When an O vacancy with added H near the interface of Al2O3 on In-terminated InAs(001) (0.4 Å into the amorphous Al2O3 from interface 1, the upper cation-terminated (001) face of InAs against Al2O3) is calculated with HSE (remark: one site in one model; not checked against measurements), the binding energy of H relative to a free H atom (positive if bound), charge state 0 before and after binding is 2.13 eV.
We ran PBEsol ΔSCF on r2SCAN+rVV10 geometries on a C atom (in CO; bonded to O, and to Ir of the surface) of reacted Cr(CO)6 (split into C4CrO4 (on Ir), CO2 (with O from the slab, with no bond to the surface) and CO (on Ir)) on Ir(111) with a quarter monolayer of O adsorbed at fcc hollows in a (2×2) pattern (at a coverage of 0.98/nm²) (remark: not checked against measurements; other products may be lower) and found that its C 1s BE shift (adsorbate-free surface WF added, ref. C bound to O and Cr in Cr(CO)6 gas) is -1.68 eV.
We ran rev-vdW-DF2//r2SCAN+rVV10 on the reaction O-H* + In(NMe2)3 → O-In(NMe2)2* + HNMe2 (first ligand exchange) on α-cristobalite SiO2(101) surface with 4.9 single silanol groups/nm² (periodic cell with a 1.63 nm² cross section) (remark: not checked against measurements) and found that its net energy change from isolated reactants to isolated products at the most favorable site examined is -1.84 eV.
When an O atom (bonded to 1 In and 2 Ga; 2.39 Å from the defect) at an O vacancy (charge +2; the missing O was bonded to 1 In and 2 Ga; nearest metals Ga at 1.7 Å, In at 2.3 Å, Ga at 2.9 Å, Ga at 3.0 Å and In at 3.5 Å) in amorphous In-Ga-Zn oxide (In:Ga:Zn = 3:2:1) is calculated with r²SCAN (remark: not checked against measurements; a learned potential made the glass; without the cell's charged background, about 0.2 eV higher per unit of positive charge; with the core hole its sign may differ), the initial-state O 1s binding energy relative to the average for oxygen in the defect-free film is 0.62 eV and the initial-state O 1s core-level binding energy shift relative to the same atom in the defect-free structure is 0.22 eV.
We ran r2SCAN+rVV10 on the reaction Ta-N + CH3OH → Ta-OCH3 + H-N of one molecule with one Ta-N bond in amorphous phase of Ta3N5 (at one 2.11 Å bond picked for a low transition state, with the attacked Ta bonded to 6 N, and the leaving N to 4 Ta at angles of 95°, 119° and 148° to the bond, before the molecule comes) (remark: a learned potential made the glass) and found that its QTAIM charge of the attacked Ta center is 2.60 e and its net Bader charge on the departing N is -1.47 e.
When an O atom (bonded to 2 In and 1 Ga; 3.04 Å from the defect) at an O vacancy holding two H (charge +2; as one H on metal and a hydroxyl; the missing O was bonded to 1 In and 2 Ga; nearest metals Ga at 1.9 Å, In at 1.9 Å, Ga at 3.1 Å, Ga at 3.2 Å and Ga at 3.6 Å) in amorphous multicomponent oxide with In, Ga and Zn cations in a mole ratio of 2:3:1 is calculated with LAK on r2SCAN geometries (remark: such values missed their lab check; a learned potential made the glass; includes a lasting rearrangement of the glass), the oxygen-17 quadrupolar coupling C_Q is 4.22 MHz.
When perovskite SrZrO3 with 1 Nb for Zr and 1 N for O in 8 formula units (lowest arrangement found, stress-free, space group P1, pseudocubic axes a ≤ b ≤ c, single domain at 0 K and fixed strain) is calculated with LDA (remark: the same calculation in r2SCAN+rVV10 missed its lab check; the cell is polar, so this may be a frozen ferroelectric's response), the orientationally averaged static dielectric constant is 36.4, the static εr (E ∥ a) is 40.2, the static dielectric constant along b is 35.6 and the c-axis static κ is 33.5.
When MgZnO2, Pmc2₁ phase, with 12.5% of Mg replaced by Nb (2.6 × 10^21 cm^-3) (ordered-alloy model without spin-orbit coupling, periodic arrangement of neutral dopant atoms, undoped bulk r2SCAN cell dimensions) is calculated with LAK on r2SCAN geometries (remark: the same calculation in HSE06 missed its lab check), the calculated electron-induced band gap change in the pristine host (jellium model, equal carrier density) is -0.029 eV, the optical bandgap increase of the undoped host with as many excess electrons in a homogeneous neutralizing background is 1.556 eV, the electron effective mass from the plasma frequency (undoped host in jellium, same n) is 0.595 m0 and the unscreened plasma energy ħω_p of the undoped host at the same electron density in jellium is 2.48 eV.